Calculated properties

Q: What does r²SCAN give for Al4NAs3 (Amm2) ((010) plane strained biaxially by +1%)?
A: The maximum first-shell As–neighbour separation r_max is 2.496 Å and the lattice strain perpendicular to the (010) planes is -0.557 %.

Q: What does r²SCAN give for B3AlP3As (Amm2)?
A: The maximum first-shell As–neighbour separation r_max is 2.267 Å.